Task: estimate the r2SCAN result for tetragonal SnMnIn (P4/nmm) (remark: doubtful).
Answer: spin polarisation near the Fermi level -27.59 %

Task: estimate the r2SCAN result for HfZrAsP (R3m).
Answer: lattice constant a 3.704 Å, lattice constant c 19.30 Å, density 8.157 g/cm³, mean distance to the nearest neighbour 2.619 Å and mean distance from P to its 6 nearest neighbours 2.585 Å

Task: estimate the r2SCAN result for hexagonal Nb4SiC2P (P-6m2).
Answer: formation energy -0.78 eV/atom

Task: estimate the r²SCAN+rVV10 result for rhombohedral ordered Sn0.5Ge1.5O3 (R3).
Answer: volume 14.2 Å³/atom

Task: estimate the optPBE-vdW result for SrMg2H6 (P-31m) (-2.25% biaxial strain in the (11-20) plane) (remark: without LO-TO splitting).
Answer: highest zone-center phonon frequency 1368 cm-1

Q: What does HSE06 give for LaFe2C2 (I4/mmm) (+1.5% biaxial strain in the (001) plane)?
A: The volume is 12.4 Å³/atom.

Q: What does PET-MAD-S 1.6 (machine-learned potential) give for GaIn4N5 (I-4m2) (on the lattice of ScIn4N5) (remark: without LO-TO splitting)?
A: The highest zone-center phonon frequency is 582 cm-1.

Q: What does r2SCAN give for cubic RhFe2 (Fd-3m)?
A: The net magnetic moment is 2.16 μB/atom.

Task: estimate the HSE06 result for trigonal Co2Si3 (P-3m1).
Answer: formation energy -0.28 eV/atom

Q: What does r2SCAN give for monoclinic AlZnNi3Ca (P2/m) (under uniaxial strain of -1% in the [100] direction)?
A: The lattice constant a is 4.907 Å, the lattice constant b is 3.965 Å, the lattice constant c is 5.106 Å, the density is 5.816 g/cm³, the mean distance to the nearest neighbour is 2.522 Å and the shortest distance from Zn to its first shell of neighbours is 2.541 Å.

Task: estimate the HSE06+D3(BJ) result for orthorhombic tellurium(IV) oxide (Pmc2_1).
Answer: theoretical band gap 4.39 eV
Measurements on TeO2 (amorphous) find an optical gap of 3.37 eV.

Task: estimate the HISS result for orthorhombic Al3P2As (C222).
Answer: theoretical band gap 2.35 eV

Task: estimate the HSE06 result for triclinic Ni3Ru3W2MoNb3 (P-1).
Answer: formation energy -0.07 eV/atom

Task: estimate the r²SCAN+SOC result for tetragonal ordered Ba0.5Ca0.5IrN (P-4m2).
Answer: density of states within about 0.2 eV of the Fermi level 0.307 states/eV per atom

Q: What does PBEsol give for tetragonal ZnZr3Hf2 (P4/mmm)?
A: The volume is 20.7 Å³/atom.

Task: estimate the PBEsol result for tetragonal W3Nb2V (P4/mmm).
Answer: volume 15.7 Å³/atom